Compound  Space group  Method  Bulk modulus K [GPa]  expt.
rock-salt RbBr  Fm-3m  r2SCANh  14  bulk modulus 13 GPa (polycrystal, 298 K)